Simulation summary

Compound & Space group & System & Theory & Remark & Result & experiment \\
\hline
Cs2MoI3Br3 & P3m1 & 1 + 1 superlattice & PET-OMat-S (machine-learned potential) & - & heat of formation -1.1 eV/atom & - \\
ordered In$_{2}$Se$_{0.5}$S$_{0.5}$ & R3m & 1/1 SL & hybrid DFT (HSE06) & - & average DOS within approximately ±0.4 eV of the Fermi level 0.284 states/eV per atom & - \\
cubic perovskite strontium metasilicate & - & - & RPA@r2SCAN & - & heat of formation -3.1 eV/atom & SrSiO3 (C2/c): formation enthalpy = -371.2 kcal/mol (single crystal, 298 K) \\
Li$_{2}$MnBr$_{2}$Cl$_{2}$ & Cmmm & 1/1 SL & DFT (r2SCAN) & - & atomic volume 22 Å3/atom & - \\
TiRhCu & Cmcm & - & DFT (r2SCAN) & - & ρ 8.633 g/cm3; mean nearest-neighbour (NN) spacing 2.578 Å; cell parameter a 3.287 Å; b-axis lattice constant 12.66 Å; lattice parameter c 3.964 Å; average distance d$_{avg}$ from Rh to the 10 nearest atoms 2.686 Å & - \\
LaLuK$_{2}$F$_{8}$ & P4/mmm & 1/1 SL & DFT (PBEsol) & - & ρ 4.796 g/cm3; mean nearest-neighbour (NN) spacing 2.394 Å; cell parameter a 3.904 Å; lattice parameter c 12.36 Å; average distance d$_{avg}$ from La to the 8 nearest atoms 2.384 Å; average distance d$_{avg}$ from Lu to the 8 nearest atoms 2.302 Å & - \\
LiSmTe2 & R-3m & - & DFT (r2SCAN) & - & heat of formation -1.4 eV/atom & - \\
HfCuGa & P63/mmc & - & DFT (PBEsol) & - & calculated band gap 0.0 eV & - \\
Ni$_{2}$MnFe & P4/mmm & 1/1 SL & r2SCAN-L & not the ground state; doubtful: it includes the strain energy of another functional's geometry & heat of formation 0.0 eV/atom & - \\
IrSn2 & Fm-3m & - & DFT (PBEsol) & - & R at 589 nm 50.97 %; index of refraction at 589 nm 2.373; k (589 nm) 2.825; index of refraction at 193 nm 1.356; k (193 nm) 2.654 & - \\
Cs$_{3}$RbSn$_{4}$Sb$_{4}$ & Cm & - & MACE-MPA-0 (machine-learned potential) & - & polycrystalline shear modulus in the Voigt-Reuss-Hill approximation 9.87 GPa; E$_{Hill}$ 25.07 GPa; largest normal-mode wavenumber at the simulation cell's Brillouin-zone center 141.3 1/cm; ν$_{H}$ 0.270; aggregate compressional wave velocity V$_{P}$ 2.526 km s⁻¹; transverse elastic wave velocity in the polycrystal 1.419 km s⁻¹ & - \\
HfTi6In & P-6m2 & - & mBEEF & - & average DOS within approximately ±0.4 eV of the Fermi level 1.145 states/eV per atom & - \\
Cu$_{2}$Zn$_{2}$Ge & P$\bar{3}$m1 & - & DFT (r2SCAN) & - & average DOS within approximately ±0.4 eV of the Fermi level 0.226 states/eV per atom & - \\
ordered Mo$_{0.5}$W$_{0.5}$Al$_{5}$ & P321 & 2/2 SL & EAM (force field) & - & polycrystalline shear modulus in the Voigt-Reuss-Hill approximation 20.84 GPa; E$_{Hill}$ 56.82 GPa; ν$_{H}$ 0.363; aggregate compressional wave velocity V$_{P}$ 4.655 km s⁻¹; transverse elastic wave velocity in the polycrystal 2.156 km s⁻¹; Debye characteristic temperature from elastic data 281.4 K & - \\
1T-niobium(IV) telluride & - & - & LDA (VWN) & - & average DOS within approximately ±0.4 eV of the Fermi level 0.622 states/eV per atom & - \\
boron monoselenide (BSe) & - & two-dimensional (2D) nanosheet, 2L, θ = 180°, Se-over-hollow registry & HSE06+D3 & - & calculated band gap 3.3 eV & - \\